Computed values

| formula | symmetry | system | functional | remark | result |
|---|---|---|---|---|---|
| free-standing (100) slab of tetragonal (P42/nmc) ZrO<sub>2</sub> with 8 cation layers | - | 1 adsorbed NH<sub>3</sub> per face per 37 Å² surface unit cell, indices based on a 3.6 × 3.6 × 5.2 Å unit cell | LDA on r2SCAN+rVV10 geometries | not checked against measurements; it may have no barrier to the lower form; rough, as the bare film leaves this phase; only metastable | ΔE per adsorbed NH<sub>3</sub> with respect to the clean film (negative when adsorption is favored) -0.900 eV |
| diamond cubic Si | Fd-3m | interstitial Fe next to interstitial H, net spin 2 μB at charge +1 and 3 μB at charge 0, in a metastable form at charge +1 | HISS + one-dimensional multiphonon theory with HSE06 coupling | such values missed their lab check badly, and real capture can be far faster | σ<sub>p</sub> (direct multiphonon, 300 K, q = 0) 8.1e-17 cm² |
| hydroxylated monoclinic HfO2(001), with 7.6 bridging OH per nm² | - | reaction O-H* + AlMe2(OiPr) → O-AlMe(OiPr)* + CH4 (first ligand exchange), calculated in a cell of 1.06 square nanometers | r2SCAN+rVV10 | - | ε<sub>HOMO</sub> of the product slab relative to the vacuum level after removal of any volatile product -6.24 eV; slab LUMO energy relative to vacuum after the reaction step (any gaseous product removed) -1.77 eV; outward dipole of the supercell after the reaction and removal of any gaseous by-product, minus that of the pre-reaction surface 0.32 e Å |
| amorphous InGaZnO<sub>4</sub> generated with a cooling rate of 270 K/ps | - | O atom (bonded to 2 In and 1 Zn; 3.69 Å from the defect) at an O vacancy (charge 0; the missing O was bonded to 2 In and 1 Ga; nearest metals In at 1.0 Å, In at 2.2 Å, Ga at 2.9 Å, Ga at 3.4 Å and Zn at 3.7 Å) | HSE06 on r2SCAN geometries | such values missed their lab check; a learned potential made the glass; the structure isn't a minimum in HSE06 | NQCC C_Q for ¹⁷O 5.74 MHz |
| single C atom on a freestanding 1H-WS<sub>2</sub> monolayer with one S vacancy in the top surface | - | - | r2SCAN+rVV10 | barely checked against measurements | E<sub>b</sub> (most stable site, vs. free atom, positive when bound) 6.99 eV |
| a 4-atom Rh cluster on monolayer MoS2 | - | lowest form found, unreacted with the surface | DFT (PBEsol) | the same calculation in r2SCAN+rVV10 missed its lab check | binding energy per atom relative to isolated adatoms (positive = bound) 0.68 eV; E/atom above the bulk metal 2.14 eV; binding energy per atom relative to free atoms (positive = bound) 4.53 eV; fragmentation energy into adsorbed clusters of 2 and 2 atoms 1.20 eV |
| low quartz (SiO<sub>2</sub>) | - | Se on the O site (Se<sub>O</sub>), net spin moment: 2 μB for charge +2, 1 μB for charge +1, metastable defect configuration for charge +1 | DFT (r2SCAN) | the spin is unsure; the carrier changes its orbital on the way; such barriers missed their lab check, and real ones can be far lower | classical hole capture barrier at charge +1 from the configuration coordinate diagram 0.01 eV; nonradiative hole capture barrier in the Marcus approximation, charge state +1 before capture 0.01 eV |
| amorphous InGaZnO_x (In/Ga/Zn molar ratio 2/1/2) | - | In atom (bonded to 6 O at 2.14 to 2.27 Å), pristine, quenched model 4 | r2SCAN with semicore states | such values missed their lab check, which had only other elements; a learned potential made the glass | ¹¹⁵In nuclear quadrupole coupling constant (C_Q) 129 MHz |
| amorphous In-Ga oxide (In:Ga = 3:1) | - | In atom (bonded to 5 O; 3.71 Å from the defect) at an O vacancy (charge 0; the missing O was bonded to 1 In and 2 Ga; nearest metals Ga at 2.0 Å, In at 2.0 Å, Ga at 2.7 Å, Ga at 3.2 Å and In at 3.5 Å) | DFT (r2SCAN) | not checked against measurements; a learned potential made the glass; with the core hole its sign may differ | In 1s binding energy shift without final-state effects, relative to the In average in the defect-free film 0.08 eV; initial-state contribution to the In 1s binding energy shift, referenced to the same atom with no defect present 0.27 eV |
| bare (110) face of NiAl | - | surface Al atom (bonded to 6 Ni and 2 Al, and to N of the adsorbate; 0.2 Å above the adsorbate-free surface's top heavy atom) beside intact adsorbed MeNH2, at a coverage of 1.08/nm² | PBEsol ΔSCF on r2SCAN+rVV10 geometries | its lab check passed, but had no case like this; its calibration, in a metal, may not carry over | Al 2p3/2 core-level binding energy relative to E<sub>F</sub> (calibrated against one experimental peak) 72.77 eV |
| gas-phase dissociation BMe(OiPr)⁺ → BMe + OiPr⁺ (rearranged) | - | - | ωB97M-V//ωB97X-D3(BJ) | not checked against measurements | ΔE<sub>diss</sub>(0 K) 4.90 eV |
| Y/Ta co-substituted Pca2₁ HfO<sub>2</sub> (Y on 6.25% of cation sites, Ta on 6.25% of cation sites) | - | (001) thin film under +2% epitaxial strain, equal biaxial, one Hf<sub>28</sub>Y<sub>2</sub>Ta<sub>2</sub>O<sub>64</sub> SQS supercell, single-domain, Cartesian 1 along the longest lattice vector of the polar cell, 3 along +P with fluorite as the zero of polarization | DFT (r2SCAN) | not checked against measurements | piezoelectric tensor component e<sub>33</sub> -2.22 C/m²; piezoelectric tensor component e<sub>31</sub> -3.95 C/m²; piezoelectric tensor component e<sub>32</sub> -2.12 C/m²; piezoelectric tensor component e<sub>15</sub> -0.75 C/m²; piezoelectric tensor component e<sub>24</sub> 0.35 C/m² |
| TaF<sub>5</sub> (g) + 5 Al(CH<sub>3</sub>)<sub>3</sub> (g) = Ta (s) + 5 Al(CH<sub>3</sub>)<sub>2</sub>F (g) + 5 CH<sub>3</sub> (g) | - | - | ωB97M(2) with measured sublimation enthalpies | the same calculation in ωB97M-V missed its lab check | ΔH<sub>rxn</sub>(298 K) 6.76 eV |
| first transition state in the aqueous cleavage of the Si-O bond of Si(C3H7)(OH)2-OSiH3 (a cluster model of a low-k film or a silane's monolayer) by HF2⁻ | - | 3 further explicit waters, etchant at 1 mol/L, associative path; at this point: Si-F forms | B3LYP-D4/C-PCM | - | distance between the central Si and the leaving O 1.686 Å; imaginary frequency (absolute value) 139 cm^-1; r(Si–F, forming) 2.196 Å; forming bond–leaving group bond angle 170 degrees |
| c-In<sub>2</sub>O<sub>3</sub> | - | oxygen divacancy (v<sub>O</sub>–v<sub>O</sub>), most stable configuration of each charge state | DFT (r2SCAN) | not checked against measurements | ΔV<sub>rel</sub> (q = +2, E<sub>F</sub> = E<sub>V</sub>) 2.9 Å³; relaxation volume in charge state +2 with the Fermi level at the conduction band minimum 13.7 Å³; minimum dE_f/dε over defect orientations for biaxial tensile strain in the (001) plane, q = +2, E<sub>F</sub> at the VBM -46 meV/%; maximum dE_f/dε over defect orientations for biaxial tensile strain in the (001) plane, q = +2, E<sub>F</sub> at the VBM -22 meV/%; dE_f/dε for uniaxial stress ∥ [110] (ε > 0 in tension, q = +2, E<sub>F</sub> = E<sub>VBM</sub>, min. over orientations) -50 meV/%; strain coefficient of the formation energy (tension positive) for uniaxial loading along [110] with free lateral relaxation, most positive over orientations, charge +2, Fermi level at E<sub>V</sub> 18 meV/% |
| amorphous Al<sub>2</sub>O<sub>3</sub> surface with an OH density of 7.2 nm⁻² | - | reaction O-H* + Hf(NMe2)4 → O-Hf(NMe2)3* + HNMe2 (Hf(NMe2)4 = tetrakis(dimethylamido)hafnium) at a full inhibitor layer of ethanol (bound by EtOH + OH* → C2H5O* + H2O; 5.4 per nm²), less one molecule per cell,, cell footprint 1.11 nm² | optB88-vdW//r2SCAN+rVV10 | not checked against measurements; one patch of a glass that a learned potential made; the slab has a lower form | energy of the adsorbed products relative to the separated reactants -0.62 eV; reaction energy between isolated reactants and isolated products -0.02 eV |
| SiI4 adsorbed on bare C54-TiSi2(001) | - | coverage 0.64 per nm², intact | optB88-vdW | partly dissociated, with a bond stretched by over 18%; the thin slab distorts; the surface is metastable, as it has a lower form; at best metastable, as a reacted form is lower in r2SCAN+rVV10; a bond of the surface opens | length of the shortest adsorbate-to-surface I-Ti bond 2.75 Å |
| solid Hf(C13H14)(OMe)(Me) (C13H14 has SMILES CC(C)(c1ccc[cH-]1)c1ccc[cH-]1) | - | molecular crystal, space group P21/c, Z = 4 in the primitive cell, hypothetical structure based on the Zr analogue | PBE0-D4//rev-vdW-DF2 | the same calculation in rev-vdW-DF2 missed its lab check on differences between like compounds; melting and decomposition are ignored; this method overstates metal-organics' vapor pressures, on average over tenfold | log10 of the vapor pressure in Pa at 25 °C 1.1; log10 of the vapor pressure in Pa at 75 °C 3.3; log10 of the vapor pressure in Pa at 125 °C 5.0; log10 of the vapor pressure in Pa at 175 °C 6.3; temperature for a sublimation pressure of 1 Torr 320 K |
| dissociation of adsorbed AlHI into AlH* and I* on Al-terminated θ-CuAl<sub>2</sub>(001) | - | - | optB88-vdW//rev-vdW-DF2 | this method puts whole depositions too far uphill | Δ<sub>r</sub>E for separately adsorbed species -0.03 eV |
| gas-phase ligand-exchange reaction InF₃ + AlCl₃ → InClF₂ + AlCl₂F | - | - | ωB97X-D3(BJ) | - | R_In–F (reacting bond in reactant 1) 1.92 Å; Mayer's bond order for the reacting indium-fluorine bond in the first-listed reactant 0.91; In Hirshfeld charge (first reactant) 0.99 e; R_Al–Cl (reacting bond in reactant 2) 2.07 Å; BO_Mayer(Al–Cl) of the reacting bond in reactant 2 1.27; Hirshfeld partial charge on the Al atom of the second reactant 0.54 e |
| the second intermediate in the aqueous cleavage of the Si-Si bond of Si(SiH3)(OH)2-SiH3 (a cluster model of silicon) by OH⁻ | - | 3 further explicit waters, etchant at 1 mol/L, associative path; at this point: with the bond broken and a new group on the center | B3LYP-D4/C-PCM | - | length of the Si–Si bond to the leaving group 4.084 Å |
| V_O–2H complex near the interface of a-Al<sub>2</sub>O<sub>3</sub> on a-SiO<sub>2</sub> | - | 1.2 Å into the a-Al<sub>2</sub>O<sub>3</sub> from interface 1 | TASK | one site in one model; a metastable level in HSE06; the passivant doesn't stay bonded at the defect; includes a wider rearrangement of the stack; an unsure charge correction; the same calculation in HSE06 missed its lab check | E(+4/+3) − E<sub>V</sub>, with E<sub>V</sub> of amorphous Al<sub>2</sub>O<sub>3</sub> 3.00 eV; E(+3/+2) − E<sub>V</sub>, with E<sub>V</sub> of amorphous Al<sub>2</sub>O<sub>3</sub> 1.28 eV |
| monoclinic (P21/c) ZrO2 with La on 12.5% of the cation sites and compensating vacancies on 3.12% of the O sites, with the dopants filling adjacent cation planes in turn, normal to the polar phase's c axis | - | stress-free, Zr28La4O62 cell | DFT (PBEsol) | - | mean static dielectric constant at fixed strain 23.4; ε<sub>min</sub>^S (static, smallest principal value) 19.9; intermediate principal static dielectric constant at constant strain 24.1; maximum principal static dielectric constant, strain-clamped 26.1 |
| non-crystalline In-Ga oxide of metal composition In:Ga = 1:2 | - | Ga atom (neighbours O at 1.85, 1.90, 1.99 and 2.03 Å; nearest metal Ga at 2.73 Å; 1.8 Å from the defect) at an O vacancy (charge +1; the missing O was bonded to 3 Ga; nearest metals Ga at 1.8 Å, Ga at 2.0 Å, Ga at 2.2 Å, In at 3.3 Å and Ga at 3.4 Å) | LAK on r2SCAN geometries | a learned potential made the glass; this form is never the stable one in HSE06 | s-projected atomic spin population (PAW sphere) 0.044 electrons; n<sub>p</sub>↑ − n<sub>p</sub>↓ within the atomic PAW sphere 0.053 electrons; atomic d spin population ρ<sub>d</sub> within the PAW radius 0.013 electrons |